DFT results

TiCuGe2 (P4/nmm); DFT (r2SCAN); reflectance trough wavelength: 440 nm; reflectance at the dip minimum: 51 %
MnZn2 (P6/mmm); DFT (r2SCAN); reflectance trough wavelength: 490 nm; reflectance at the dip minimum: 48 %
Au1 Ca4 Sn3 (P4/mmm, tetragonal); DFT (r2SCAN); reflectance trough wavelength: 450 nm; reflectance at the dip minimum: 39 %
Ru4 Sc1 Zr3 (R3̄m, rhombohedral); DFT (r2SCAN); reflectance trough wavelength: 460 nm; reflectance at the dip minimum: 47 %
Pt1 Te1 Y2 (R3̄m, rhombohedral); r²SCAN+rVV10; reflectance trough wavelength: 560 nm; reflectance at the dip minimum: 20 %
Al5 Ni2 Ta1 Ti2 (P4/mbm, tetragonal); DFT (r2SCAN); reflectance trough wavelength: 420 nm; reflectance at the dip minimum: 41 %
ordered Zr₂Ga₀.₅Al₀.₅C (P6̄m2, hexagonal); DFT (r2SCAN); reflectance trough wavelength: 540 nm; reflectance at the dip minimum: 42 %
C2 Ca2 Rh1 (P3̄m1, trigonal); DFT (r2SCAN); reflectance trough wavelength: 730 nm; reflectance at the dip minimum: 22 %
Bi2 In1 O6 (P321, trigonal); DFT (r2SCAN); reflectance trough wavelength: 540 nm; reflectance at the dip minimum: 15 %
Cu1 Ga6 La1 (P4/mmm, tetragonal); DFT (r2SCAN); reflectance trough wavelength: 630 nm; reflectance at the dip minimum: 57 %
Ag2 Au5 Sr4 (P2/m, monoclinic); DFT (r2SCAN); reflectance trough wavelength: 690 nm; reflectance at the dip minimum: 48 %
Au1 La2 Ni3 Sn4 (P4̄m2, tetragonal); DFT (r2SCAN); reflectance trough wavelength: 410 nm; reflectance at the dip minimum: 38 %